Computed values

crystal & case & method & remark & result \\
\hline
amorphous Ga-Zn-O with Ga:Zn = 2:1 & O atom (bonded to 2 Ga and 1 Zn at 1.84 to 1.89 Å), sample 8, generated by quenching, no defect introduced & r2SCAN with semicore states & such values missed their lab check; a learned potential made the glass & electric quadrupole coupling constant C_Q of the O-17 nucleus 4.68 MHz \\
amorphous In-Zn oxide (In:Zn = 1:1) & O atom (bonded to 2 In and 2 Zn at 1.97 to 2.20 Å), defect-free, quenched sample 7 & r2SCAN with semicore states & such values missed their lab check; a learned potential made the glass & electric quadrupole coupling constant C_Q of the O-17 nucleus -2.10 MHz \\
amorphous In-Zn oxide (In:Zn = 1:3) & O atom (bonded to 1 In and 3 Zn at 1.97 to 2.18 Å), defect-free, quenched sample 7 & LAK on r2SCAN geometries & such values missed their lab check; a learned potential made the glass & electric quadrupole coupling constant C_Q of the O-17 nucleus 3.37 MHz \\
amorphous oxide with a metal composition of In:Ga:Zn = 2:1:2 & O atom (of a hydroxyl; neighbours Zn at 2.06 Å (which has 4 O), In at 2.17 Å (6 O), In at 2.36 Å (4 O); H at 0.993 Å; 0.99 Å from the defect) at interstitial H (charge -1; as a hydroxyl; nearest metals In at 2.6 Å, Zn at 2.6 Å, Zn at 2.6 Å, In at 2.7 Å and In at 2.8 Å) & HSE06 on r2SCAN geometries & such values missed their lab check; a learned potential made the glass; it may ionize in a larger cell; metals trap two of the electrons, and in HSE06 such forms are almost never as stable as charge +1 & electric quadrupole coupling constant C_Q of the O-17 nucleus -4.63 MHz; asymmetry η$_{Q}$ of the quadrupole coupling tensor 0.70 \\
amorphous In-Ga-O with In:Ga = 1:1 & O atom (bonded to 1 In and 2 Ga; 2.62 Å from the defect) at interstitial H (charge +1; as a hydroxyl; nearest metals Ga at 2.4 Å, Ga at 2.5 Å, In at 2.6 Å, In at 2.6 Å and In at 2.7 Å) & r²SCAN & such values missed their lab check; a learned potential made the glass & electric quadrupole coupling constant C_Q of the O-17 nucleus 6.10 MHz; asymmetry η$_{Q}$ of the quadrupole coupling tensor 0.14 \\
amorphous oxide with a metal composition of In:Ga:Zn = 5:1:6 & O atom (bonded to 2 In and 1 Zn; to 2 In and 2 Zn without the defect; 2.73 Å from the defect) at an O vacancy with one H 2.5 Å away (charge -1; as H on metal; the missing O was bonded to 2 In and 2 Zn; the metals nearest to the vacant site are In at 1.6 Å, In at 1.9 Å, In at 2.5 Å, Zn at 2.5 Å and Zn at 2.8 Å) & HSE06 on r2SCAN geometries & such values missed their lab check; a learned potential made the glass; it may ionize in a larger cell; metals trap two of the electrons, and in HSE06 such forms are almost never as stable as charge +1; includes a lasting rearrangement of the glass & electric quadrupole coupling constant C_Q of the O-17 nucleus 2.70 MHz \\
amorphous In-Ga-O with In:Ga = 1:5 & O atom (bonded to 3 Ga; 2.69 Å from the defect) at an O vacancy holding one H (charge +1; as H on metal; the missing O was bonded to 3 Ga; nearest metals Ga at 1.8 Å, Ga at 2.0 Å, Ga at 2.1 Å, Ga at 3.1 Å and Ga at 3.6 Å) & LAK on r2SCAN geometries & such values missed their lab check; a learned potential made the glass; the sign means little, as η is near 1 & electric quadrupole coupling constant C_Q of the O-17 nucleus 4.01 MHz \\
amorphous oxide with a metal composition of In:Ga:Zn = 10:1:1 & O atom (bonded to 3 In; to 4 In without the defect; 2.64 Å from the defect) at an O vacancy (charge +2; the missing O was bonded to 4 In; nearest metals In at 2.3 Å, In at 2.5 Å, In at 2.5 Å, In at 3.1 Å and In at 3.6 Å) & r²SCAN & such values missed their lab check; a learned potential made the glass; the sign means little, as η is near 1 & electric quadrupole coupling constant C_Q of the O-17 nucleus -3.84 MHz; asymmetry η$_{Q}$ of the quadrupole coupling tensor 0.93 \\
amorphous oxide with a metal composition of In:Ga:Zn = 1:1:2 & O atom (bonded to 3 In and 1 Zn; 3.02 Å from the defect) at interstitial H (charge -1; as H on metal; nearest metals Ga at 1.6 Å, In at 2.2 Å, Zn at 2.6 Å, Zn at 2.7 Å and Ga at 3.6 Å) & LAK on r2SCAN geometries & such values missed their lab check; a learned potential made the glass; usually not the lowest form at this charge; includes a lasting rearrangement of the glass & electric quadrupole coupling constant C_Q of the O-17 nucleus 1.74 MHz \\
amorphous In-Zn-O with In:Zn = 2:1 & O atom (bonded to 3 In; 3.06 Å from the defect) at an O vacancy holding one H (charge -1; as H on metal; the missing O was bonded to 3 In; nearest metals In at 1.7 Å, In at 1.9 Å, In at 2.2 Å, In at 3.3 Å and In at 3.7 Å) & LAK on r2SCAN geometries & such values missed their lab check; a learned potential made the glass; it may ionize in a larger cell; metals trap two of the electrons, and in HSE06 such forms are almost never as stable as charge +1 & electric quadrupole coupling constant C_Q of the O-17 nucleus -3.82 MHz \\
amorphous In-Ga-Zn oxide (In:Ga:Zn = 5:1:3) & O atom (bonded to 3 In at 2.04 to 2.10 Å), defect-free, quenched sample 5 & LAK on r2SCAN geometries & such values missed their lab check; a learned potential made the glass & electric quadrupole coupling constant C_Q of the O-17 nucleus 3.70 MHz \\
amorphous oxide with a metal composition of In:Ga:Zn = 1:2:1 & O atom (bonded to 1 In and 2 Ga; to 2 In and 2 Ga without the defect; 3.71 Å from the defect) at interstitial H (charge -1; as a hydroxyl; nearest metals Ga at 2.4 Å, Ga at 2.4 Å, In at 2.8 Å, Ga at 2.9 Å and Ga at 3.0 Å) & HSE06 on r2SCAN geometries & such values missed their lab check; a learned potential made the glass; it may ionize in a larger cell; metals trap two of the electrons, and in HSE06 such forms are almost never as stable as charge +1; includes a lasting rearrangement of the glass & electric quadrupole coupling constant C_Q of the O-17 nucleus 5.22 MHz \\
amorphous form of Ga$_{2}$O$_{3}$ & O atom (bonded to 3 Ga at 1.86 to 2.09 Å), sample 5, generated by quenching, no defect introduced & LAK on r2SCAN geometries & such values missed their lab check; a learned potential made the glass; the sign means little, as η is near 1 & electric quadrupole coupling constant C_Q of the O-17 nucleus -4.18 MHz \\
amorphous In-Ga-O with In:Ga = 1:2 & O atom (bonded to 2 In and 1 Ga; 3.51 Å from the defect) at an O vacancy (charge 0; the missing O was bonded to 2 In and 2 Ga; nearest metals In at 1.8 Å, Ga at 2.1 Å, Ga at 2.1 Å, In at 2.6 Å and Ga at 3.3 Å) & LAK on r2SCAN geometries & such values missed their lab check; a learned potential made the glass & electric quadrupole coupling constant C_Q of the O-17 nucleus 4.99 MHz \\
amorphous oxide with a metal composition of In:Ga:Zn = 3:2:1 & O atom (bonded to 1 In and 2 Ga at 1.79 to 2.04 Å), sample 7, generated by quenching, no defect introduced & LAK on r2SCAN geometries & such values missed their lab check; a learned potential made the glass & electric quadrupole coupling constant C_Q of the O-17 nucleus 5.73 MHz \\
amorphous Ga-Zn oxide (Ga:Zn = 1:5) & O atom (bonded to 1 Ga and 2 Zn at 1.87 to 2.00 Å), defect-free, quenched sample 5 & r2SCAN with semicore states & such values missed their lab check; a learned potential made the glass & electric quadrupole coupling constant C_Q of the O-17 nucleus 5.05 MHz \\
amorphous oxide with a metal composition of In:Ga:Zn = 2:3:1 & O atom (bonded to 2 In and 1 Ga; 2.57 Å from the defect) at an O vacancy with one H 5.5 Å away (charge +1; as H on metal; the missing O was bonded to 1 In and 2 Ga; the metals nearest to the vacant site are Ga at 1.8 Å, Ga at 2.1 Å, In at 2.3 Å, Ga at 2.8 Å and Ga at 3.3 Å) & r²SCAN & such values missed their lab check; a learned potential made the glass & electric quadrupole coupling constant C_Q of the O-17 nucleus 4.07 MHz; asymmetry η$_{Q}$ of the quadrupole coupling tensor 0.41 \\
amorphous In-Zn-O with In:Zn = 5:1 & O atom (bonded to 3 In and 1 Zn; 2.93 Å from the defect) at interstitial H (charge -1; as H on metal; nearest metals In at 1.9 Å, In at 2.0 Å, Zn at 2.7 Å, In at 3.2 Å and In at 3.4 Å) & LAK on r2SCAN geometries & such values missed their lab check; a learned potential made the glass; usually not the lowest form at this charge & electric quadrupole coupling constant C_Q of the O-17 nucleus 3.41 MHz \\
amorphous In-Ga-O with In:Ga = 3:1 & O atom (bonded to 3 In and 1 Ga; 2.57 Å from the defect) at an O vacancy (charge +2; the missing O was bonded to 2 In and 2 Ga; nearest metals Ga at 2.0 Å, Ga at 2.1 Å, In at 2.6 Å, In at 2.7 Å and In at 3.6 Å) & HSE06 on r2SCAN geometries & such values missed their lab check; a learned potential made the glass & electric quadrupole coupling constant C_Q of the O-17 nucleus -2.57 MHz \\
amorphous Ga-Zn oxide (Ga:Zn = 1:1) & O atom (bonded to 3 Ga and 1 Zn; to 2 Ga and 1 Zn without the defect; 3.58 Å from the defect) at an O vacancy (charge +2; the missing O was bonded to 2 Ga and 2 Zn; nearest metals Ga at 1.9 Å, Zn at 2.2 Å, Zn at 2.3 Å, Ga at 3.3 Å and Zn at 3.6 Å) & LAK on r2SCAN geometries & such values missed their lab check; a learned potential made the glass; includes a lasting rearrangement of the glass & electric quadrupole coupling constant C_Q of the O-17 nucleus -0.86 MHz \\
amorphous In-Ga-O with In:Ga = 2:1 & O atom (bonded to 3 In and 1 Ga; 3.00 Å from the defect) at an O vacancy (charge 0; the missing O was bonded to 1 In and 2 Ga; nearest metals Ga at 1.5 Å, In at 2.1 Å, Ga at 2.1 Å, In at 3.0 Å and In at 3.5 Å) & r²SCAN & such values missed their lab check; a learned potential made the glass & electric quadrupole coupling constant C_Q of the O-17 nucleus -2.55 MHz; asymmetry η$_{Q}$ of the quadrupole coupling tensor 0.86 \\
amorphous Ga-Zn-O with Ga:Zn = 1:2 & O atom (bonded to 4 Zn; 2.81 Å from the defect) at an O vacancy with one H 3.9 Å away (charge -1; as H on metal; the missing O was bonded to 1 Ga and 3 Zn; the metals nearest to the vacant site are Zn at 1.5 Å, Zn at 1.6 Å, Zn at 1.8 Å, Zn at 2.0 Å and Zn at 3.3 Å) & r²SCAN & such values missed their lab check; a learned potential made the glass; metals trap two of the electrons, and in HSE06 such forms are almost never as stable as charge +1 & electric quadrupole coupling constant C_Q of the O-17 nucleus 2.49 MHz; asymmetry η$_{Q}$ of the quadrupole coupling tensor 0.56 \\
amorphous oxide with a metal composition of In:Ga:Zn = 1:3:6 & O atom (bonded to 1 In, 1 Ga and 1 Zn; 3.04 Å from the defect) at an O vacancy (charge 0; the missing O was bonded to 1 In, 1 Ga and 2 Zn; nearest metals In at 1.6 Å, Ga at 1.9 Å, Zn at 2.1 Å, Zn at 2.1 Å and Zn at 3.5 Å) & LAK on r2SCAN geometries & such values missed their lab check; a learned potential made the glass & electric quadrupole coupling constant C_Q of the O-17 nucleus 3.66 MHz \\
amorphous In-Ga-Zn oxide (In:Ga:Zn = 2:1:1) & O atom (neighbours Zn at 1.96 Å (which has 4 O), In at 2.12 Å (6 O), In at 2.22 Å (6 O), In at 2.32 Å (5 O); 2.15 Å from the defect) at an O vacancy (charge 0; the missing O was bonded to 3 In and 1 Zn; nearest metals In at 1.8 Å, Zn at 2.1 Å, In at 2.3 Å, In at 2.3 Å and Ga at 3.3 Å) & LAK on r2SCAN geometries & such values missed their lab check; a learned potential made the glass & electric quadrupole coupling constant C_Q of the O-17 nucleus -2.59 MHz; asymmetry η$_{Q}$ of the quadrupole coupling tensor 0.70 \\